Calculations on Cr2UO6 (P-31m) with PBEsol with ACBN0's U's yield a computed ACBN0 band gap of 0.71 eV. With HSE06, we obtain for HfOS (P4/nmm) a computed minimum direct band gap of 1.99 eV. With r2SCAN, we obtain for the (100) surface of Ruddlesden-Popper Sr2ZrO4 (I4/mmm) a surface formation energy of 0.99 J/m². With r2SCAN+rVV10, we obtain for Cs2NaAsBr6(111) (Fm-3m) (atoms: as cut, against: water) a semilocal IP of 4.73 eV, an electron affinity (semilocal DFT) of 2.01 eV, a band-edge margin for H₂ production at pH 7 with no hybrid-functional correction of 2.01 eV, a VBM depth below the O₂/H₂O level at pH 7 (semi-local functional) of -0.53 eV and a limiting overpotential available for splitting neutral water from non-hybrid DFT of -0.53 eV. Calculations on NaBaNdWO6(111) (F-43m) with r2SCAN (remark: perhaps lowered by a distortion) yield a surface formation energy of 1.22 J/m². Calculations on Ca7Ga3N2 (Cmmm) with r2SCAN+rVV10 yield a rigidity modulus of 37 GPa and a tensile modulus of 88 GPa. With r2SCAN+rVV10, we obtain for Bi3SbS6 (P2_1/m) a rigidity modulus of 19 GPa and a tensile modulus of 48 GPa. Calculations on DyNi4In6 (P-6m2) with r2SCAN yield an average volume per atom of 18.3 Å3/atom. Calculations on HT-TbTiGe(001) with r2SCAN yield an electron work function of 2.39 eV. Calculations on Cu2CdSiTeS3 (Cm) with r2SCAN yield an average volume per atom of 21.1 Å3/atom. With HSE06, we obtain for TlBiS2 (P2_1/c) a ΔE_f of -0.36 eV per atom. With r2SCAN, we obtain for Sc2SnO5 (C2/c) an average volume per atom of 13.2 Å3/atom. With HSE06, we obtain for BaIr2O6 (P-31m) a highest magnetic moment on any atom of 0.72 μ_B and a μ_0M of 0.00 T. With PBEsol, we obtain for DyPt2In (P6_3/mmc) a calculated density of 14.10 g/cm^3, an energy relative to the most stable decomposition products of -19 meV/atom and a total DOS at the Fermi energy of 0.54 per eV per atom. With r2SCAN+rVV10, we obtain for Mg2CdZnSe4(102) (I-42m) an E_vac − E_VBM of 6.24 eV. Calculations on ErWC2(102) (Pnma) with r2SCAN yield an electron work function of 3.41 eV.